| formula | symmetry | theory | me* along b [m_e] | electron effective mass at 11° from the normal to the ab plane [m_e] | effective electron mass at 11° to the a direction [m_e] |
|---|---|---|---|---|---|
| LiPb2Se4Y | P2/m | r²SCAN+rVV10 | 0.21 | 1.1 | 4.9 |